Computed values

| Crystal | Symmetry | System | Functional | Remark | Result |
|---|---|---|---|---|---|
| CuNiPt₆ | I4/mmm, tetragonal | - | DFT-PBEsol | - | average DOS within approximately ±0.2 eV of the Fermi level 1.507 states/eV per atom |
| KCO₂H | Cmcm, orthorhombic | under biaxial strain of +1% in the (100) plane | hybrid DFT (HSE06) | - | computed band gap 6.2 eV |
| Pt4CoNi | P4/nmm | +3% shear strain between [110] and [001] | PBEsol+DMFT | - | largest persistent d-electron local moment in the paramagnet 1.325 μ_B; maximum equal-time d-shell moment 1.799 μ_B; mass enhancement m*/m 2.092 |
| C₅FeS₅ | C2/c, monoclinic | external pressure of 6 GPa | rMGGAC | - | computed band gap 1.6 eV |
| Co₁₀MoTa | R-3, rhombohedral | - | SevenNet-l3i5 (machine-learned potential) | - | atomic volume 12 Å^3/atom |
| HgZnSe2 | Cm | +0.75% uniaxial strain along [11-20] | DFT (LDA) | - | computed band gap 0.0 eV |
| Cd₃Te₇Zn₄ | Cm, monoclinic | - | r2SCAN+SOC | doubtful: it includes the strain energy of another functional's geometry | formation enthalpy -0.5 eV/atom |
| Mo₃S₆Se₂W | Imm2, orthorhombic | external pressure of 1 GPa | optB88-vdW | - | computed band gap 0.7 eV |
| Li₂MgS₄Si | Aem2, orthorhombic | - | DFT (r2SCAN) | - | computed band gap 0.2 eV |
| Al₅InPt₄ | Cm, monoclinic | - | DFT-PBEsol | - | average DOS within approximately ±0.2 eV of the Fermi level 0.178 states/eV per atom |
| C₈H₈N₁₈O₈ | P-1, triclinic | under biaxial strain of +1% in the (001) plane | DFT (LDA) | - | computed E_g^dir 1.632 eV |
| In₃SbSe₆ | P2₁/m, monoclinic | - | DFT (r2SCAN) | - | mass density 5.591 g/cm³; average nearest-neighbour interatomic distance 2.626 Å; a 11.26 Å; b lattice parameter 4.052 Å; length of lattice vector c 13.31 Å; interaxial angle β in the conventional cell 113.2 deg |